Within SevenNet-l3i5 (machine-learned potential), LaPdInGa₂ (#119) (using the LaPdHgGa₂ cell parameters) is found to have a lowest q = 0 optical phonon frequency ν_opt (minus sign if imaginary) of 21.69 cm-1.
ordered Zr₀.₅Ti₀.₅TaMo₃ (#38) ((001) in-plane biaxial strain of -1.5%, no out-of-plane cell relaxation) was studied in DFT (r2SCAN), where its average nearest-neighbour interatomic distance equals 2.707 Å, its smallest first-neighbour distance of molybdenum equals 2.643 Å and its longest Mo–neighbour distance in the first coordination sphere equals 3.250 Å.
BeMg2Zn2Te5 (R3m) was studied in DFT (PBEsol), where its atomic volume equals 28.7 Å3/atom.
Within PET-OMat-S (machine-learned potential), ordered LuZnAl₂Si₀.₅Ge₀.₅ (#38) (remark: without LO-TO splitting) is found to have a highest-frequency Γ mode without LO–TO splitting of 365 cm-1.